First-principles data

Crystal & System & Functional & Remark & Result \\
\hline
Ge(111), H-capped at every top Ge atom, with F in place of 0.8 H per nm² & in-plane supercell area: 1.25 nm2 & r2SCAN+rVV10 & this method missed its lab check on level shifts & E_v of the slab's upper half relative to E_vac -4.83 eV; conduction band minimum of the slab's upper half relative to vacuum -4.04 eV \\
slab of orthorhombic Hf0.5Zr0.5O2 between the (001) faces of two tungsten electrodes, with a further 6.0 O atoms per square nanometre & O atom (bonded to 2 W at 1.99 to 2.11 Å and 1 Hf at 2.04 Å; 2.9 Å from the defect's centre; 1.3 Å outside the electrode's outer plane that the polarization points away from) at N on O's site (1.3 Å outside the electrode's outer plane that the polarization points away from) in a stack & LAK ΔSCF on r2SCAN geometries & atoms' shifts narrowly missed their lab check; one small model of the interface; the stack has a lower, rebuilt form; the shift's zero is unsure by a few tenths of an eV & ΔE_B(O 1s) relative to the mean defect-free o-Hf0.5Zr0.5O2 line at 3–5.5 Å from the metal -0.66 eV \\
InGaZnO4 (R3m) doped with tungsten to 7.7×10²⁰ atoms/cm³ (6.25% of the gallium sites) & Ga/Zn layer-ordered crystal, charge-neutral dopants repeated periodically, cell at the pristine-host r2SCAN lattice, dopant site 3m, spin-orbit omitted & TASK on r2SCAN geometries & not checked against measurements; another form is close in energy, and other methods may prefer it & Fermi velocity relative to that of the undoped band, corrected for supercell zone folding 0.98; unfolded spectral weight at the Fermi wave vector k_F 98 %; W character of the band at the Fermi surface 1.2 %; projected weight of the undoped band on the atom to be replaced, at the Fermi surface 1.1 % \\
a-Si:H with 10 at.% H (H12Si108 model) & reaction Si-H + H2S → Si-SH + H2 of one molecule with one Si-H bond, mean value for 3 representative bonds & rev-vdW-DF2 on r2SCAN+rVV10 geometries & barely checked against measurements; a learned potential made the glass; probably about 0.2 eV too low, to judge by coupled cluster on molecules; at some sites it includes the molecule's move from another atom, where it may react more easily & ΔE‡ relative to the molecule's lowest minimum beside the bond 1.31 eV \\